DFT results

[PBE] Cu6AlSn (space group #25) (remark: doubtful): E_mix (ref. Cu3Sn and Cu3Al, both Pmmn) = 13.91 meV/atom